Computed values

When Ga2Al3P5 (Imm2, orthorhombic) is calculated with MACE-MPA-0 (machine-learned potential), the G_VRH is 42.94 GPa, the Hill Young's modulus EH is 111.0 GPa, the Poisson's ratio (Hill) is 0.293, the Vickers hardness predicted by an empirical model is 6.484 GPa, the polycrystalline longitudinal sound velocity is 6.995 km/s and the transverse elastic wave velocity in the polycrystal is 3.785 km/s.
When Al2CoPt2Pd4 (Cm, monoclinic) is calculated with EAM (force field) (remark: doubtful: it relaxed to a cell whose proportions differ from the given one's by over 8%), the G_VRH is 58.54 GPa, the Hill Young's modulus EH is 160.0 GPa, the frequency of the highest optical mode at Γ in the computed cell is 302.6 1/cm, the Poisson's ratio (Hill) is 0.367, the polycrystalline longitudinal sound velocity is 4.853 km/s and the transverse elastic wave velocity in the polycrystal is 2.226 km/s.
We ran PET-OMat-S (machine-learned potential) on Ni3PdFe (P-1, triclinic) and found that its G_VRH is 75.27 GPa, its Hill Young's modulus EH is 197.6 GPa, its Poisson's ratio (Hill) is 0.312, its polycrystalline longitudinal sound velocity is 5.424 km/s, its transverse elastic wave velocity in the polycrystal is 2.833 km/s and its Debye temperature from elastic constants is 412.4 K.
When MgHg2SeTe2 (Cm) is calculated with PET-MAD-S 1.6 (machine-learned potential), the G_VRH is 12.32 GPa, the Hill Young's modulus EH is 33.58 GPa, the Poisson's ratio (Hill) is 0.363, the polycrystalline longitudinal sound velocity is 2.987 km/s, the transverse elastic wave velocity in the polycrystal is 1.386 km/s and the Debye temperature from elastic constants is 145.2 K.
We ran PET-OMAD-S (machine-learned potential) on Al4MgCa (F-43m, cubic) and found that its G_VRH is 20.94 GPa, its Hill Young's modulus EH is 55.83 GPa, its elastic tensor component C11 is 85.30 GPa, its elastic tensor component C12 is 41.15 GPa, its elastic tensor component C44 is 20.21 GPa and its Poisson's ratio (Hill) is 0.333.
We ran EAM (force field) on Au8W3Mo (Imm2, orthorhombic) and found that its G_VRH is 31.30 GPa, its Hill Young's modulus EH is 88.36 GPa, its frequency of the highest optical mode at Γ in the computed cell is 154.1 1/cm, its mixing energy relative to MoAu2 and WAu2 in the Cmcm structure is 1.550 meV atom⁻¹, its Poisson's ratio (Hill) is 0.411 and its polycrystalline longitudinal sound velocity is 3.444 km/s.
We ran PET-OMat-S+D3(BJ) (machine-learned potential) on Ga2TeS (P6_3mc, hexagonal) and found that its G_VRH is 16.42 GPa, its Hill Young's modulus EH is 41.60 GPa, its elastic tensor component C11 is 80.67 GPa, its elastic tensor component C12 is 21.51 GPa, its elastic tensor component C13 is 10.33 GPa and its elastic tensor component C33 is 40.25 GPa.
We ran PET-OMAD-S (machine-learned potential) on Al6PAs5 (Cm, monoclinic) and found that its G_VRH is 37.04 GPa, its Hill Young's modulus EH is 94.44 GPa, its Poisson's ratio (Hill) is 0.275, its Vickers hardness predicted by an empirical model is 5.594 GPa, its polycrystalline longitudinal sound velocity is 5.840 km/s and its transverse elastic wave velocity in the polycrystal is 3.255 km/s.
We ran MACE-MPA-0 (machine-learned potential) on InAl4BP6 (Cm) and found that its G_VRH is 39.91 GPa, its Hill Young's modulus EH is 104.3 GPa, its frequency of the highest optical mode at Γ in the computed cell is 484.9 1/cm, its Poisson's ratio (Hill) is 0.307, its Vickers hardness predicted by an empirical model is 6.026 GPa and its polycrystalline longitudinal sound velocity is 7.057 km/s.
We ran PET-OMat-S (machine-learned potential) on Ga3RhIr2Zr3 (P-62m, hexagonal) and found that its G_VRH is 66.52 GPa, its Hill Young's modulus EH is 174.6 GPa, its elastic tensor component C11 is 254.6 GPa, its elastic tensor component C12 is 115.6 GPa, its elastic tensor component C13 is 126.5 GPa and its elastic tensor component C33 is 172.6 GPa.
When Mo3Sb (Pm-3n, cubic) is calculated with SevenNet-0 (machine-learned potential), the G_VRH is 58.98 GPa, the Hill Young's modulus EH is 161.4 GPa, the elastic tensor component C11 is 342.1 GPa, the elastic tensor component C12 is 136.3 GPa, the elastic tensor component C44 is 39.92 GPa and the frequency of the highest optical mode at Γ in the computed cell is 231.2 1/cm.
We ran PET-OMat-S+D3(BJ) (machine-learned potential) on Zn3Mg2STe4 (R3m, rhombohedral) and found that its G_VRH is 16.78 GPa, its Hill Young's modulus EH is 44.97 GPa, its elastic tensor component C11 is 74.88 GPa, its elastic tensor component C12 is 35.73 GPa, its elastic tensor component C13 is 29.91 GPa and its elastic tensor component C33 is 81.25 GPa.
We ran r2SCAN on SnAuScS4 (Imma, orthorhombic) and found that its G_VRH is 24.61 GPa, its Hill Young's modulus EH is 66.91 GPa, its frequency of the highest optical mode at Γ in the computed cell is 364.8 1/cm, its Poisson's ratio (Hill) is 0.359, its polycrystalline longitudinal sound velocity is 4.605 km/s and its transverse elastic wave velocity in the polycrystal is 2.158 km/s.
We ran PBEsol on Na4SeS3 (P3m1, trigonal) and found that its G_VRH is 14.72 GPa, its Hill Young's modulus EH is 37.33 GPa, its frequency of the highest optical mode at Γ in the computed cell is 433.2 1/cm, its mixing energy relative to NaSe and NaS in the P63/mmc structure is 6.770 meV atom⁻¹, its Poisson's ratio (Hill) is 0.268 and its polycrystalline longitudinal sound velocity is 4.323 km/s.
When SnZrHfS6 (R3, rhombohedral) is calculated with SevenNet-l3i5+D3(BJ) (machine-learned potential), the G_VRH is 24.31 GPa, the Hill Young's modulus EH is 61.21 GPa, the elastic tensor component C11 is 117.2 GPa, the elastic tensor component C12 is 36.42 GPa, the elastic tensor component C13 is 17.49 GPa and the elastic tensor component C33 is 47.64 GPa.
When Sr2PAt (R-3m, rhombohedral) is calculated with PBEsol, the G_VRH is 18.72 GPa, the Hill Young's modulus EH is 46.74 GPa, the elastic tensor component C11 is 61.70 GPa, the elastic tensor component C12 is 17.51 GPa, the elastic tensor component C13 is 18.85 GPa and the elastic tensor component C33 is 46.92 GPa.
When Mn3Fe4Co (Pmm2) is calculated with MEAM (force field), the G_VRH is 46.92 GPa, the Hill Young's modulus EH is 128.7 GPa, the frequency of the highest optical mode at Γ in the computed cell is 280.6 1/cm, the mixing energy relative to Mn3Fe5 and Mn3Co5 in the Pmm2 structure is -28.86 meV atom⁻¹, the Poisson's ratio (Hill) is 0.371 and the polycrystalline longitudinal sound velocity is 5.420 km/s.
When Li4Ta7Nb5O32 (P1) is calculated with SevenNet-0+D3(BJ) (machine-learned potential), the G_VRH is 54.04 GPa, the Hill Young's modulus EH is 137.3 GPa, the frequency of the highest optical mode at Γ in the computed cell is 881.7 1/cm, the mixing energy relative to LiNb3O8 and LiTa3O8 in the P21/c structure is -0.645 meV atom⁻¹, the Poisson's ratio (Hill) is 0.271 and the polycrystalline longitudinal sound velocity is 5.036 km/s.
When Ni6Pt (R-3m, rhombohedral) is calculated with PET-OMat-S (machine-learned potential), the G_VRH is 93.60 GPa, the Hill Young's modulus EH is 244.3 GPa, the elastic tensor component C11 is 361.6 GPa, the elastic tensor component C12 is 152.5 GPa, the elastic tensor component C13 is 121.3 GPa and the elastic tensor component C33 is 365.3 GPa.
When NiRuY2 (P4/mmm, tetragonal) is calculated with SevenNet-0 (machine-learned potential), the G_VRH is 24.86 GPa, the Hill Young's modulus EH is 69.19 GPa, the elastic tensor component C11 is 164.2 GPa, the elastic tensor component C12 is 86.91 GPa, the elastic tensor component C13 is 81.10 GPa and the elastic tensor component C33 is 136.2 GPa.
We ran PET-MAD-S 1.6 (machine-learned potential) on Sn8Cu2AuPd3 (Pm, monoclinic) and found that its G_VRH is 25.77 GPa, its Hill Young's modulus EH is 70.00 GPa, its frequency of the highest optical mode at Γ in the computed cell is 208.4 1/cm, its mixing energy relative to Pd2CuSn4 and Au2CuSn4 in the R-3m structure is -2.901 meV atom⁻¹, its Poisson's ratio (Hill) is 0.358 and its polycrystalline longitudinal sound velocity is 3.628 km/s.
We ran SevenNet-0 (machine-learned potential) on MnFe4Pt4Ni (P4mm) (remark: not the ground state) and found that its G_VRH is 76.29 GPa, its Hill Young's modulus EH is 196.7 GPa, its elastic tensor component C11 is 259.9 GPa, its elastic tensor component C12 is 101.7 GPa, its elastic tensor component C13 is 102.4 GPa and its elastic tensor component C33 is 266.8 GPa.
When Ni3W (Pm-3n, cubic) is calculated with EAM (force field), the G_VRH is 28.24 GPa, the Hill Young's modulus EH is 80.65 GPa, the elastic tensor component C11 is 348.6 GPa, the elastic tensor component C12 is 106.2 GPa, the elastic tensor component C44 is 3.58 GPa and the Poisson's ratio (Hill) is 0.428.
We ran PET-MAD-S 1.6+D3(BJ) (machine-learned potential) on In2K2AsP (P-1, triclinic) and found that its G_VRH is 7.89 GPa, its Hill Young's modulus EH is 21.81 GPa, its frequency of the highest optical mode at Γ in the computed cell is 268.1 1/cm, its mixing energy relative to KInP and KInAs in the C2/m structure is 0.721 meV atom⁻¹, its Poisson's ratio (Hill) is 0.381 and its polycrystalline longitudinal sound velocity is 3.252 km/s.
We ran PET-OMAD-S (machine-learned potential) on Sn2GaIn9 (Pmmm, orthorhombic) (remark: doubtful: it relaxed to a cell whose proportions differ from the given one's by over 8%) and found that its G_VRH is 4.84 GPa, its Hill Young's modulus EH is 14.01 GPa, its Poisson's ratio (Hill) is 0.446, its polycrystalline longitudinal sound velocity is 2.601 km/s, its transverse elastic wave velocity in the polycrystal is 0.811 km/s and its Debye temperature from elastic constants is 93.81 K.
We ran CHGNet 0.3.0 (machine-learned potential) on WSi3O8 (C222) and found that its G_VRH is 77.58 GPa, its Hill Young's modulus EH is 204.7 GPa, its frequency of the highest optical mode at Γ in the computed cell is 917.1 1/cm, its Poisson's ratio (Hill) is 0.319, its polycrystalline longitudinal sound velocity is 7.296 km/s and its transverse elastic wave velocity in the polycrystal is 3.759 km/s.
We ran PET-OMat-S (machine-learned potential) on sodium chromate (I-42m, tetragonal) and found that its G_VRH is 7.01 GPa, its Hill Young's modulus EH is 19.32 GPa, its elastic tensor component C11 is 36.72 GPa, its elastic tensor component C12 is 22.97 GPa, its elastic tensor component C13 is 22.83 GPa and its elastic tensor component C33 is 30.36 GPa.
We ran MACE-MPA-0 (machine-learned potential) on NbTiSi4 (C2/m, monoclinic) and found that its G_VRH is 91.62 GPa, its Hill Young's modulus EH is 231.1 GPa, its Poisson's ratio (Hill) is 0.261, its polycrystalline longitudinal sound velocity is 7.690 km/s, its transverse elastic wave velocity in the polycrystal is 4.374 km/s and its Debye temperature from elastic constants is 591.9 K.
We ran PBEsol on ZnCdGeO4 (Cm, monoclinic) and found that its G_VRH is 47.81 GPa, its Hill Young's modulus EH is 129.8 GPa and its Poisson's ratio (Hill) is 0.357.
We ran MACE-MPA-0 (machine-learned potential) on InPd6Sb (P-6m2, hexagonal) and found that its G_VRH is 35.26 GPa, its Hill Young's modulus EH is 97.38 GPa, its elastic tensor component C11 is 189.2 GPa, its elastic tensor component C12 is 111.4 GPa, its elastic tensor component C13 is 101.9 GPa and its elastic tensor component C33 is 216.2 GPa.
When AgCuAl2Te4 (I-42m) is calculated with MACE-MPA-0 (machine-learned potential), the G_VRH is 17.05 GPa, the Hill Young's modulus EH is 45.21 GPa, the elastic tensor component C11 is 55.69 GPa, the elastic tensor component C12 is 37.43 GPa, the elastic tensor component C13 is 35.41 GPa and the elastic tensor component C33 is 62.43 GPa.
When Pd12W2V (I4/m, tetragonal) is calculated with PET-OMat-S (machine-learned potential), the G_VRH is 72.38 GPa, the Hill Young's modulus EH is 192.7 GPa, the elastic tensor component C11 is 268.4 GPa, the elastic tensor component C12 is 126.5 GPa, the elastic tensor component C13 is 168.7 GPa and the elastic tensor component C33 is 250.9 GPa.